Calculated properties

Y3ZnGa2, (110) film, about 10 Å thick / DFT-r2SCAN / work function 3.53 eV
Hf3ZrSe6Te2 (Cm), sheet, 2 layers / rVV10 / work function 5.10 eV
SrMgAg2Zn2 (11-20) surface (No. 164), t_film = 9.0 Å / DFT-r2SCAN / work function 3.62 eV
uranium antimonide (1 1 0) surface (No. 221), t_film = 13.0 Å / DFT-PBEsol / work function 3.84 eV
ordered Hf0.5Ti0.5VSe4 (No. 12), 2D form, layer number N = 1 / r²SCAN+D3(BJ) / work function 5.70 eV
V2S (No. 129), 2D form, 2 layers thick / DFT (LDA) / work function 4.58 eV
CaNi2P4 (Fddd), (010) surface, 4.6 Å film / DFT-r2SCAN / work function 4.09 eV
ordered Ta0.5Nb0.5C (0 0 1) surface (No. 141), t_film = 4.4 Å / DFT-PBEsol (remark: doubtful) / work function 3.38 eV